Calculated properties

crystal, case, functional, remark, result
GaN (P63mc) with Se on 2.08% of the N sites (9.2×10²⁰ cm⁻³), "periodic array of neutral dopants, at the undoped r2SCAN lattice, no spin-orbit coupling", TASK on r2SCAN geometries, not checked against measurements, "doped-to-undoped band velocity ratio at the Fermi surface, corrected for supercell band folding 0.99; unfolded spectral weight at the Fermi level 94 %; relative Se weight in the band's Fermi-surface states 0.6 %; host band weight on the substitution site before doping (at the Fermi surface) 1.3 %"
ZnO (space group P6_3mc) doped with 8.8×10²⁰ cm⁻³ of Ti replacing 2.08% of the Zn atoms, "neutral dopants on a regular lattice, r2SCAN cell of the dopant-free crystal, SOC off", r2SCAN, not checked against measurements, "doped-to-undoped band velocity ratio at the Fermi surface, corrected for supercell band folding 0.97; unfolded spectral weight at the Fermi level 95 %; relative Ti weight in the band's Fermi-surface states 2.4 %; host band weight on the substitution site before doping (at the Fermi surface) 0.9 %"
"Ge-substituted R3m InGaZnO4 (In-site fraction 6.25%, dopant density 7.7×10²⁰ cm⁻³)", "crystalline, separate Ga and Zn layers, periodic dopants (q = 0), undoped r2SCAN cell, w/o SOC", TASK on r2SCAN geometries, not checked against measurements, "doped-to-undoped band velocity ratio at the Fermi surface, corrected for supercell band folding 0.99; unfolded spectral weight at the Fermi level 96 %; relative Ge weight in the band's Fermi-surface states 3.2 %; host band weight on the substitution site before doping (at the Fermi surface) 1.7 %"
"Al-substituted InGaZnO4 (R3m, 11.1% of the Ga sublattice, 1.4×10²¹ cm⁻³)", "crystalline, separate Ga and Zn layers, periodic dopants (q = 0), undoped r2SCAN cell, w/o SOC", LAK on r2SCAN geometries, not checked against measurements, "conduction electron group velocity as a fraction of the undoped band's at the filling level for one electron per dopant atom, corrected for folding by the dopant superlattice 0.99; retained spectral weight (unfolded conduction band, at the level for 1 electron/dopant) 99 %; contribution of aluminum orbitals to the conduction band at the hypothetical Fermi surface for one electron per dopant 0.6 %; site-projected conduction-band weight (replaced atom, before doping, at the level reached with one electron per dopant) 1.9 %"
F-43m GaAs containing 6.9×10²⁰ cm⁻³ of Sn_Ga defects (3.12% of Ga sites), "neutral dopants on a regular lattice, r2SCAN cell of the dopant-free crystal, SOC off", r2SCAN, not checked against measurements, "doped-to-undoped band velocity ratio at the Fermi surface, corrected for supercell band folding 0.97; unfolded spectral weight at the Fermi level 83 %; relative Sn weight in the band's Fermi-surface states 8.8 %; host band weight on the substitution site before doping (at the Fermi surface) 1.9 %"
P-4m2 phase of Si3Ge with aluminum substituted for 2.08% of its silicon atoms (7.5×10²⁰ dopants per cm³), "ordered alloy, periodic array of neutral dopants, site beside 2 Si and 2 Ge, at the undoped r2SCAN lattice, site symmetry mm2, no spin-orbit coupling", HSE06 on r2SCAN geometries, "not checked against measurements; another form is close in energy, and other methods may prefer it", "doped-to-undoped band velocity ratio at the Fermi surface, corrected for supercell band folding 0.99; unfolded spectral weight at the Fermi level 91 %; relative Al weight in the band's Fermi-surface states 3.0 %; host band weight on the substitution site before doping (at the Fermi surface) 1.4 %"
"C-substituted Si3Ge (P-4m2, 12.5% of the Ge sublattice, dopant concentration 1.5×10²¹ cm⁻³)", "ordered alloy phase, periodic dopants in the neutral charge state, undoped r2SCAN lattice vectors, spin-orbit effects omitted", r2SCAN, not checked against measurements, "conduction electron group velocity as a fraction of the undoped band's at the filling level for one electron per dopant atom, corrected for folding by the dopant superlattice 0.95; retained spectral weight (unfolded conduction band, at the level for 1 electron/dopant) 88 %; contribution of carbon orbitals to the conduction band at the hypothetical Fermi surface for one electron per dopant 4.1 %; site-projected conduction-band weight (replaced atom, before doping, at the level reached with one electron per dopant) 4.4 %"
"Br-substituted β-Ga2O3 (C2/m, Br on O sites, Br/(Br+O) = 5.56 at.%, 3.2×10²¹ cm⁻³)", "periodic array of neutral dopants, site beside 3 Ga (1 of them tetrahedral), at the undoped r2SCAN lattice, no spin-orbit coupling", HSE06 on r2SCAN geometries, not checked against measurements; forms that distort the whole host were lower, "doped-to-undoped band velocity ratio at the Fermi surface, corrected for supercell band folding 0.95; unfolded spectral weight at the Fermi level 75 %; relative Br weight in the band's Fermi-surface states 2.2 %; host band weight on the substitution site before doping (at the Fermi surface) 3.2 %"
"3C-SiC:Sb (F-43m, [Sb] = 1.8×10²¹ cm⁻³, 3.7% of C sites)", "neutral dopants on a regular lattice, r2SCAN cell of the dopant-free crystal, SOC off", HSE06 on r2SCAN geometries, not checked against measurements, "doped-to-undoped band velocity ratio at the Fermi surface, corrected for supercell band folding 1.02; unfolded spectral weight at the Fermi level 82 %; relative Sb weight in the band's Fermi-surface states 5.8 %; host band weight on the substitution site before doping (at the Fermi surface) 1.2 %"
GaN (space group P6_3mc) doped with 9.2×10²⁰ cm⁻³ of Mg replacing 2.08% of the Ga atoms, "neutral dopants on a regular lattice, r2SCAN cell of the dopant-free crystal, SOC off", HSE06 on r2SCAN geometries, not checked against measurements, "doped-to-undoped band velocity ratio at the Fermi surface, corrected for supercell band folding 1; unfolded spectral weight at the Fermi level 92 %; relative Mg weight in the band's Fermi-surface states 0.5 %; host band weight on the substitution site before doping (at the Fermi surface) 0.5 %"
"Si:Sb (Fd-3m, [Sb] = 9.2×10²⁰ cm⁻³, 1.85% of Si sites)", "neutral dopants on a regular lattice, r2SCAN cell of the dopant-free crystal, SOC off", TASK on r2SCAN geometries, not checked against measurements, "doped-to-undoped band velocity ratio at the Fermi surface, corrected for supercell band folding 1; unfolded spectral weight at the Fermi level 98 %; relative Sb weight in the band's Fermi-surface states 5.3 %; host band weight on the substitution site before doping (at the Fermi surface) 1.9 %"
F-43m InP containing 7.3×10²⁰ cm⁻³ of Se_P defects (3.7% of P sites), "periodic dopant array, charge state q = 0, cell fixed to the undoped r2SCAN+rVV10 lattice, no SOC", LAK on r2SCAN geometries, not checked against measurements, "doped-to-undoped band velocity ratio at the Fermi surface, corrected for supercell band folding 0.98; unfolded spectral weight at the Fermi level 97 %; relative Se weight in the band's Fermi-surface states 3.8 %; host band weight on the substitution site before doping (at the Fermi surface) 1.4 %"
As-doped 2H-WSe2 (P63/mmc) with 1.56% of Se sites substituted (5.0×10²⁰ cm⁻³), "layered bulk, periodic dopants (q = 0), undoped r2SCAN+rVV10 cell, w/o SOC", TASK on r2SCAN+rVV10 geometries, not checked against measurements, "doped-to-undoped band velocity ratio at the Fermi surface, corrected for supercell band folding 0.96; unfolded spectral weight at the Fermi level 78 %; relative As weight in the band's Fermi-surface states 3.2 %; host band weight on the substitution site before doping (at the Fermi surface) 0.4 %"
"Ge:C (Fd-3m, [C] = 2.0×10²⁰ cm⁻³, 0.463% of Ge sites)", "periodic dopants in charge state q = 0, undoped lattice parameters from r2SCAN, w/o SOC, CB edge taken as E_c(L)", r2SCAN, not checked against measurements, "conduction electron group velocity as a fraction of the undoped band's at the filling level for one electron per dopant atom, corrected for folding by the dopant superlattice 0.97; retained spectral weight (unfolded conduction band, at the level for 1 electron/dopant) 90 %; contribution of carbon orbitals to the conduction band at the hypothetical Fermi surface for one electron per dopant 1.6 %; site-projected conduction-band weight (replaced atom, before doping, at the level reached with one electron per dopant) 0.5 %"
"Sb-substituted Si3Ge (P-4m2, 12.5% of the Ge sublattice, dopant concentration 1.5×10²¹ cm⁻³)", "ordered alloy phase, periodic dopants in the neutral charge state, undoped r2SCAN lattice vectors, spin-orbit effects omitted", LAK on r2SCAN geometries, not checked against measurements, "doped-to-undoped band velocity ratio at the Fermi surface, corrected for supercell band folding 1.01; unfolded spectral weight at the Fermi level 98 %; relative Sb weight in the band's Fermi-surface states 9.8 %; host band weight on the substitution site before doping (at the Fermi surface) 4.4 %"
GaAs (F-43m) with Sn on 1.56% of the Ga sites (3.4×10²⁰ cm⁻³), "periodic array of neutral dopants, at the undoped r2SCAN lattice, no spin-orbit coupling", r2SCAN, not checked against measurements, "doped-to-undoped band velocity ratio at the Fermi surface, corrected for supercell band folding 0.97; unfolded spectral weight at the Fermi level 98 %; relative Sn weight in the band's Fermi-surface states 7.6 %; host band weight on the substitution site before doping (at the Fermi surface) 0.9 %"
Ia-3 In2O3 containing 1.9×10²¹ La atoms/cm³ in place of 6.25% of the In atoms, "dopants: neutral and periodic, site neighbors: 6 O, lattice: undoped r2SCAN, site symmetry: 2, SOC: off", LAK on r2SCAN geometries, "not checked against measurements; another form is close in energy, and other methods may prefer it", "conduction electron group velocity as a fraction of the undoped band's at the filling level for one electron per dopant atom, corrected for folding by the dopant superlattice 1; retained spectral weight (unfolded conduction band, at the level for 1 electron/dopant) 92 %; contribution of lanthanum orbitals to the conduction band at the hypothetical Fermi surface for one electron per dopant 0.9 %; site-projected conduction-band weight (replaced atom, before doping, at the level reached with one electron per dopant) 3.4 %"
"Cl-substituted β-Ga2O3 (C2/m, Cl on O sites, Cl/(Cl+O) = 5.56 at.%, 3.2×10²¹ cm⁻³)", "periodic array of neutral dopants, site beside 3 Ga (1 of them tetrahedral), at the undoped r2SCAN lattice, no spin-orbit coupling", HSE06 on r2SCAN geometries, not checked against measurements, "doped-to-undoped band velocity ratio at the Fermi surface, corrected for supercell band folding 0.98; unfolded spectral weight at the Fermi level 86 %; relative Cl weight in the band's Fermi-surface states 2.6 %; host band weight on the substitution site before doping (at the Fermi surface) 3.2 %"
tetragonal SnO2 (P42/mnm) with 3.12% of the O atoms replaced by S (1.7×10²¹ cm⁻³), "periodic array of neutral dopants, at the undoped r2SCAN lattice, site symmetry m, no spin-orbit coupling", HSE06 on r2SCAN geometries, "not checked against measurements; another form is close in energy, and other methods may prefer it", "conduction electron group velocity as a fraction of the undoped band's at the filling level for one electron per dopant atom, corrected for folding by the dopant superlattice 0.98; retained spectral weight (unfolded conduction band, at the level for 1 electron/dopant) 95 %; contribution of sulfur orbitals to the conduction band at the hypothetical Fermi surface for one electron per dopant 2.1 %; site-projected conduction-band weight (replaced atom, before doping, at the level reached with one electron per dopant) 1.5 %"
InAs (F-43m) with 6.25% of the In atoms replaced by Be (1.1×10²¹ cm⁻³), "periodic dopant array, charge state q = 0, cell fixed to the undoped r2SCAN+rVV10 lattice, no SOC", LAK on r2SCAN geometries, not checked against measurements, "doped-to-undoped band velocity ratio at the Fermi surface, corrected for supercell band folding 0.97; unfolded spectral weight at the Fermi level 96 %; relative Be weight in the band's Fermi-surface states 0.9 %; host band weight on the substitution site before doping (at the Fermi surface) 1.7 %"
F-43m InP containing 3.1×10²⁰ cm⁻³ of Ge_P defects (1.56% of P sites), "periodic dopant array, charge state q = 0, cell fixed to the undoped r2SCAN+rVV10 lattice, no SOC", r2SCAN, not checked against measurements; its carriers are neither clearly free nor bound, "band velocity relative to the undoped band's (corrected for the array's band folding, valence band, at the level that one hole per dopant would reach) 0.86; Bloch spectral weight retained by the unfolded valence band at the level corresponding to one hole per dopant 66 %; share of the band on Ge (valence band, at the level that one hole per dopant would reach) 11 %; share of the band on the replaced atom before doping (valence band, at the level that one hole per dopant would reach) 1.2 %"
Ge (Fd-3m) with In on 1.85% of the Ge sites (8.1×10²⁰ cm⁻³), "periodic array of neutral dopants, at the undoped r2SCAN lattice, no spin-orbit coupling, conduction band edge taken at L", HSE06 on r2SCAN geometries, not checked against measurements, "doped-to-undoped band velocity ratio at the Fermi surface, corrected for supercell band folding 1.01; unfolded spectral weight at the Fermi level 85 %; relative In weight in the band's Fermi-surface states 6.1 %; host band weight on the substitution site before doping (at the Fermi surface) 1.9 %"
InAs (F-43m) with Bi on 6.25% of the As sites (1.1×10²¹ cm⁻³), "periodic array of neutral dopants, at the undoped r2SCAN+rVV10 lattice, no spin-orbit coupling", LAK on r2SCAN geometries, not checked against measurements, "conduction electron group velocity as a fraction of the undoped band's at the filling level for one electron per dopant atom, corrected for folding by the dopant superlattice 1; retained spectral weight (unfolded conduction band, at the level for 1 electron/dopant) 95 %; contribution of bismuth orbitals to the conduction band at the hypothetical Fermi surface for one electron per dopant 2.2 %; site-projected conduction-band weight (replaced atom, before doping, at the level reached with one electron per dopant) 2.9 %"
V-doped 2H-MoSe2 (P63/mmc) with 3.12% of Mo sites substituted (5.0×10²⁰ cm⁻³), "layered bulk, periodic dopants (q = 0), undoped r2SCAN+rVV10 cell, w/o SOC", LAK on r2SCAN+rVV10 geometries, not checked against measurements, "doped-to-undoped band velocity ratio at the Fermi surface, corrected for supercell band folding 0.95; unfolded spectral weight at the Fermi level 73 %; relative V weight in the band's Fermi-surface states 11 %; host band weight on the substitution site before doping (at the Fermi surface) 2.2 %"